Compound & Symmetry & Case & Theory & Computed electronic band gap [eV] & expt. \\
\hline
K2PtC2 & P-3m1 & - & HSE06@PBE & 1.70 & - \\
YCd4SbS4 & P4/mmm, tetragonal & - & PBEsol & 0.00 & - \\
Cd & I4/mmm, tetragonal & - & WC & 0.00 & Cd (P63/mmc): band gap = 0 eV (a metal, no gap) \\
AlB2P3 (110) & Cmc2_1, orthorhombic & 10.3 Å film & LDA & 0.99 & - \\